DFT results

- MgV4GaC2 in P-6m2: PET-OMAD-S (machine-learned potential) B0 138 GPa
- CoRh2Ni3Zn6 in No. 71: DFT (PBEsol) B0 185 GPa
- BaIn2 in No. 191: DFT (r2SCAN) B0 32 GPa
- Cs2Na2STe in No. 99: PET-OMat-S (machine-learned potential) B0 16 GPa